formula; case; functional; remark; result
InGaZnO₄ (amorphous, quench rate = 270 K/ps); "In atom (bonded to 6 O; 3.18 Å from the defect) at interstitial H (charge +1; as a hydroxyl; nearest metals Zn at 2.4 Å, In at 2.6 Å, Ga at 2.6 Å, In at 2.8 Å and In at 2.9 Å)"; DFT-r2SCAN; "such values missed their lab check, which had only other elements; a learned potential made the glass"; "C_Q(¹¹⁵In) 266 MHz; η (EFG) 0.51"
bare Ru(0001); "reaction Hf(NMe2)4 → C8H23HfN4* + H* (by C-H scission; Hf(NMe2)4 = tetrakis(dimethylamido)hafnium) at a full inhibitor layer of C6H6 (bound by C6H6 → C6H6*; 2.5 per nm²), less one molecule per cell,, 1.57 nm² cell, gas at 10 Pa"; transition-state theory on optB88-vdW//r2SCAN+rVV10; "not checked against measurements; an unconfirmed saddle; no path to this product was searched; the inhibitors move aside, over an unknown barrier; with estimated vibrations"; base-10 logarithm of the reverse rate coefficient in s⁻¹ at 250 °C 2.4